Simulation summary

GFN1-xTB (tight binding) gives trigonal C6 Si5 Sn1 (P3m1) (-1.5% biaxial strain parallel to (10-10)) a theoretical smallest direct gap of 2.497 eV.
MACE-MPA-0 (machine-learned potential) predicts that ScAgTi2O6 (I-42m) (remark: without LO-TO splitting) has a highest Γ-point phonon frequency of 785 1/cm.
TPSS gives trigonal ordered Ge0.625Si0.375 (P3m1) (under an applied pressure of 1.5 GPa) a theoretical electronic band gap of 0.41 eV.
PBE+D3(BJ) gives SC16 aluminum arsenide a B0 of 71 GPa. Measurements on AlAs (zincblende, F-43m) find a bulk modulus of 77 GPa.
PBE+D3(BJ) gives PtNiTe2 (R3m) a unit cell dimension a of 3.879 Å, a unit-cell edge length c of 18.94 Å, a crystallographic density Dx of 10.28 g/cm^3 and a nearest-neighbor distance averaged over all atoms of 2.539 Å.
PET-MAD-S 1.6 (machine-learned potential) predicts that B2 cobalt aluminide (Pm-3m) (uniaxial ε_[001] = +2.25%, ε⊥ = 0) has a strain energy Es of 5.139 meV atom⁻¹ and a uniaxial tensile stress (negative in compression) of 6.338 GPa.
LDA predicts that Fe3Zn (Pm-3m) has a single-crystal elastic constant C12 of 186.3 GPa, a single-crystal elastic constant C44 of 140.0 GPa, a largest local magnetic moment (spin contribution) of 1.906 μ_B and a Poisson's ratio from the Hill-averaged bulk and shear moduli of 0.340.
HSE06@PBE predicts that orthorhombic Al3 As1 P2 (C222) (+2.4% biaxial strain in (001), no Poisson relaxation) has a theoretical electronic band gap of 2.10 eV.